DFT results

SiO<sub>2</sub>(101) (α-cristobalite, 4.9 single silanols/nm²), reaction O-H* + Si(OEt)4 + H2O → O-Si(OEt)3* + EtOH + H2O (first ligand exchange), 1.63 nm² cell | r2SCAN+rVV10 | ZPVE correction to ΔE‡ referenced to the adsorbed reactants -0.12 eV | zero-point energy correction to the transition-state energy relative to the separated reactants 0.00 eV | zero-point correction to the co-adsorption energy of both molecules before reaction 0.12 eV | ZPE(separated products) − ZPE(separated reactants) 0.00 eV
c-Si, silicon interstitial (Si<sub>i</sub>), net spin 1 μB at charge +1 and 0 μB at charge 0, in a metastable form at charge +1 | HISS (remark: one charge is never the lowest (negative U); this method missed its lab check) | (+1/0) charge transition level above the VBM 0.55 eV | donor ionization energy (+1/0) 0.87 eV